Calculated properties

- Bi1 In1 in P6_3/mmc, no. 194: DFT (LDA) (remark: doubtful: it includes the strain energy of another functional's geometry) energy relative to the F-43m structure 15.82 meV/atom
- InAlSb2 in R3m: r²SCAN+D3(BJ) (remark: doubtful: it includes the strain energy of another functional's geometry) energy relative to the F-43m structure 0.24 meV/atom
- Li1 Na1 O1 in P6_3/mmc, no. 194: MACE-MPA-0+D3(BJ) (machine-learned potential) energy relative to the F-43m structure -91.92 meV/atom
- Mo4AlSe8 in F-43m, started as Imm2: PET-OMat-S (machine-learned potential) (remark: doubtful: the cell's symmetry or starting geometry may have kept it from a lower structure) energy relative to the F-43m structure 0.72 meV/atom